Simulation summary

Zr₆AlAs₂(101̄0) in P6̄2m, slab thickness = 6.3 Å
functional: PBEsol
work function: 3.65 eV

La2PdAl6 in P-3m1, (10-10) surface, 5.2 Å film
functional: r2SCAN+SOC
work function: 2.60 eV

ScRhCoIn(110) in F4̄3m, slab thickness = 11.0 Å
functional: r2SCAN+rVV10
work function: 4.29 eV

Ca₅Ag₄Zn(101) in P4/mmm, slab thickness = 14.3 Å
functional: LDA
work function: 3.35 eV